DFT-PBEsol gives NiPd₂Te₆ (space group No. 162) (remark: without LO-TO splitting) a top optical phonon of 220 cm⁻¹.

DFT-PBEsol gives Cs4TeSe5 (space group Cm) a theoretical band gap of 0.7 eV.